{"formula": "α-Al2O3", "sg": "R-3c", "case": "La on Al's site next to interstitial Cu, charge +3, spin 1, about C1 symmetry, nucleus: Cu with 6 O at 1.87 to 1.93 Å and 1 Al at 2.27 Å, part of the defect and with the most spin", "xc": "DD-PBE0 on HSE06 geometries", "remark": "transition-metal guests' couplings missed their lab check; the orbital term is left out, and may be large", "axial ⁶³Cu hyperfine coupling b (A∥ = a + 2b) [MHz]": -10.0}
{"formula": "diamond-cubic germanium", "case": "substitutional copper, at the measured lattice, charge -1, spin 1, about C3v symmetry, nucleus: Cu with 4 Ge at 2.31 to 2.35 Å, part of the defect and with the most spin", "xc": "PBEsol on HSE06 geometries", "remark": "transition-metal guests' couplings missed their lab check; the ground state is unsure; probably depends on the cell's size; sensitive to the k-mesh; rough, as it's sensitive to the k-mesh; the orbital term is left out, and may be large", "axial ⁶³Cu hyperfine coupling b (A∥ = a + 2b) [MHz]": -18.3}
{"formula": "hafnium orthosilicate (HfSiO₄)", "sg": "I4₁/amd, No. 141", "case": "copper dopant on a hafnium site, charge 0, spin 3/2, about Cs symmetry, nucleus: Cu with 6 O at 1.98 to 2.18 Å, part of the defect and with the most spin", "xc": "DD-PBE0 on HSE06 geometries", "remark": "transition-metal guests' couplings missed their lab check; a lower, rearranged state exists; the ground state is unsure; the orbital term is left out, and may be large", "axial ⁶³Cu hyperfine coupling b (A∥ = a + 2b) [MHz]": 19.0}
{"formula": "wurtzite zinc(II) oxide", "case": "copper dopant on a zinc site next to a magnesium dopant on a zinc site, charge +1, spin 1, about C1 symmetry, nucleus: Cu with 4 O at 1.89 to 1.90 Å, part of the defect and with the most spin", "xc": "r²SCAN on HSE06 geometries", "remark": "transition-metal guests' couplings missed their lab check; the orbital term is left out, and may be large", "axial ⁶³Cu hyperfine coupling b (A∥ = a + 2b) [MHz]": 37.4}
{"formula": "rutile stannic oxide", "sg": "P4₂/mnm, No. 136", "case": "copper dopant on a tin site, charge 0, spin 3/2, about C2v symmetry, nucleus: Cu with 6 O at 1.92 to 2.08 Å, part of the defect and with the most spin", "xc": "PBEsol on HSE06 geometries", "remark": "transition-metal guests' couplings missed their lab check; the ground state is unsure; the orbital term is left out, and may be large", "axial ⁶³Cu hyperfine coupling b (A∥ = a + 2b) [MHz]": -7.24}